Simulation summary

Ni4FeO5 (space group #87) | UppASD on a fit to orders in HSE06 | Néel temperature that the spin dynamics takes 580 K | frequency of the highest magnons at 300 K 24.1 THz | width of the highest magnons' line at 300 K 3.0 THz
CaMn2As2 (space group #164) | UppASD on a fit to orders in HSE06 | Néel temperature that the spin dynamics takes 352 K | frequency of the highest magnons at 300 K 12.2 THz | width of the highest magnons' line at 300 K 3.7 THz